PBEsol predicts that a neutral Ag vacancy in AgC2N2H4S [No. 2] (60-atom cell) has an average outward breathing displacement of the defect's nearest neighbours of 0.131 Å and a largest displacement of a host atom of 0.492 Å.
r2SCAN gives the Ag1 F4 Sc1 (010) surface [No. 14] (12.9 Å film) a mean distance to the closest neighbouring atom of 2.033 Å, a z_max − z_min of the slab's atomic positions of 12.09 Å and a shortest nearest-neighbor distance of 1.912 Å.
HSE06 predicts that Lu substituting for Nb in fergusonite LaNbO4 [C2/c] (1 in 4) has an energy of substitution of 4.07 eV.
r2SCAN gives the (10-10) surface of Ni2Si [P-62m] (5.5 Å film) a surface energy σ of 2.29 J/m².
vdW-DF predicts that the As2 Mn3 O2 Sr2 (100) surface [No. 139] (5.8 Å film) has a density of states within about 0.2 eV of the Fermi energy of 0.526 states/eV per atom, a spin polarization ratio near the Fermi energy of -45.80 % and a max. atomic spin moment ms of 4.115 μB.
PBEsol gives Mo3 Nb1 [No. 166] an average volume per atom of 15.8 Å^3/atom.
r2SCAN gives CaHf2Ir2 [I4/mmm] an a of 4.444 Å and a c-axis length of 11.11 Å.
r²SCAN+D3(BJ) predicts that a sheet of Mo3 S5 Se5 Ta2 [No. 8] (2 layers) has a density of states within about 0.2 eV of the Fermi energy of 0.391 states/eV per atom.
PBEsol predicts that a (001) film of Cr2Rh5 (about 10 Å thick ({11-23} on the underlying hexagonal axes)) has a density of states within about 0.2 eV of the Fermi energy of 1.254 states/eV per atom, a spin polarization ratio near the Fermi energy of 10.51 % and a max. atomic spin moment ms of 2.280 μB.
r²SCAN+rVV10 gives the Pb1 Te2 (001) surface [No. 205] (15.3 Å film) an IP of 4.45 eV.
HSE06 gives a Cl-for-S substitution in a sheet of O6 S2 Sr1 (25% Cl) (remark: doubtful) an E_vac − E_CBM of 4.79 eV.
r²SCAN+rVV10 predicts that a P-for-C substitution (site 4 of 4) in C3 Ge1 Si3 Sn1 [No. 5] (1 in 12) has a calculated maximum gap around the Fermi energy of 0.560 eV and a calculated highest occupied to lowest unoccupied eigenvalue gap of 0.000 eV.
optPBE-vdW predicts that the Ca1 Cu1 La1 Ni1 (110) surface [No. 38] (4.3 Å film) has an E_vac − EF of 2.86 eV.
HSE06 gives a (100) film of Au2 Cs1 K2 (about 10 Å thick (on the ordered crystal's own axes), with Na for the outermost K) an E_vac − EF of 2.44 eV.
r2SCAN gives the Ga4 Rh5 Ti1 (101) surface [No. 123] (11.5 Å film) an E_vac − EF of 4.22 eV.
SCAN+rVV10 predicts that Al2 Te3 [No. 148] has a formation enthalpy of -0.37 eV per atom. In the lab, Al2 Te3 (phase not stated) shows a formation enthalpy of -318.8 kJ/mol (298 K).